Compound	Case	Theory	Remark	Result
non-crystalline W72N18O10	melt-quenched	GGA-PBEsol	a learned potential made the glass	smallest distance between two oxygen atoms 2.33 Å; d_min(O–N) 2.37 Å; d_min(O–W) 1.88 Å; smallest distance between two nitrogen atoms 2.38 Å; d_min(N–W) 1.87 Å; smallest distance between two tungsten atoms 2.42 Å
non-crystalline Ru54Si36O10	melt-quenched	GGA-PBEsol	its elements have begun to separate, so it may depend on the cell's size; a learned potential made the glass	smallest distance between two oxygen atoms 2.27 Å; d_min(O–Si) 1.60 Å; d_min(O–Ru) 2.00 Å; smallest distance between two silicon atoms 2.37 Å; d_min(Si–Ru) 2.22 Å; smallest distance between two ruthenium atoms 2.27 Å